intermetallic Y5Ru4Pd (space group P4/mmm) | DFT (r2SCAN) | lightness (L*): 73 | redness (a*): 6 | CIELAB b*: 6 | CIE 1976 a,b chroma: 9
intermetallic Ca5Au5Zn2 (space group C2/m) | DFT (r2SCAN) | unscreened Drude plasma energy: 3.94 eV | lowest unscreened intraband plasma energy over electric-field directions: 3.53 eV | lowest plasmon energy: 10.32 eV | quasi-static Q_LSPR (−ε1/ε2) at 633 nm: 0.95 | fraction of incident sunlight absorbed by an opaque specimen: 32 % | luminous transmittance of a 10 nm thick film: 42 %
NiBiSb (nickel bismuth antimonide) (space group Pmn21) | DFT (r2SCAN) | ratio of absorption cross-section to particle volume for a small sphere suspended in water at wavelengths of 400 to 700 nm: 11 μm²/μm³ | ratio of absorption cross-section to particle volume for a small sphere suspended in water at wavelengths of 700 to 1350 nm: 3.8 μm²/μm³
NiMnTaO6 (nickel manganese tantalum oxide) (space group P42nm) | hybrid DFT (HSE06) | maximum magnitude of the atomic-sphere moment μ(Mn): 2.64 μB | maximum magnitude of the atomic-sphere moment μ(Ni): 0.96 μB
AgTeF6 (space group P-31c) | DFT (r2SCAN) | bulk modulus B: 6 GPa
intermetallic Zr2CoIrBi2 (space group Pm) | DFT (r2SCAN) | formation enthalpy: -0.59 eV per atom
intermetallic Au3Sn2Bi2 (space group C2/m) | r2SCAN+rVV10 | real part of the dielectric function at 633 nm: -19 | ε″(633 nm): 26
CoFeRhO4 (space group P4122) | r2SCAN+U | average Co Bader charge: 1.38 e | average Fe Bader charge: 1.90 e | average Rh Bader charge: 1.35 e | average O Bader charge: -1.16 e
NpAm4O10 (neptunium americium oxide) (space group I4/mmm) | DFT (r2SCAN) | magnetic moment: 1.53 Bohr magnetons per atom
PdLaPO (space group P4/nmm) | DFT (r2SCAN) | La 5d partial density of states at the Fermi level per eV per La atom: 0.15 | La 4f partial density of states at the Fermi level per eV per La atom: 0.053 | Pd 4d partial density of states at the Fermi level per eV per Pd atom: 0.40 | P 3p partial density of states at the Fermi level per eV per P atom: 0.63 | O 2p partial density of states at the Fermi level per eV per O atom: 0.037
Rb2MgHf2O6 (rubidium magnesium hafnium oxide) (space group R-3) | r2SCAN shifted to the HSE06 gap | zero-frequency electronic refractive index: 1.80 | ion-clamped dielectric constant: 3.22 | real part of the complex refractive index at 589 nm: 1.82 | birefringence Δn at long wavelengths: 0.079 | double refraction for 589 nm light: 0.084 | Abbe's number: 47
CaLaCoO4 (calcium lanthanum cobalt oxide) (space group I4mm) | r2SCAN+U | shortest Co–O bond length: 1.88 Å | shortest La–O bond length: 2.32 Å | shortest Ca–O bond length: 2.36 Å
Sn2Ca6NCl (space group Fm-3m), 119Sn Mössbauer spectrum | r2SCAN+rVV10 | chemical isomer shift of tin relative to SnO2 or CaSnO3: 1.71 mm/s | QS(Sn): 0.00 mm/s
CoCu2LaRa2O7 (space group Pmmm) | r2SCAN+U shifted to the HSE06 gap | zero-frequency electronic refractive index: 2.51 | ion-clamped dielectric constant: 6.31 | real part of the complex refractive index at 589 nm: 3.26 | birefringence Δn at long wavelengths: 0.388 | double refraction for 589 nm light: 0.972 | energy at which direct absorption first reaches 1 per micrometre: 2.18 eV
Cs2ReCl5F (space group I4mm) | r2SCAN+rVV10 | magnetic moment: 0.00 Bohr magnetons per atom
Rb4CdU3O12 (rubidium cadmium uranium oxide) (space group Im-3m) | hybrid DFT (HSE06) | theoretical bandgap: 3.81 eV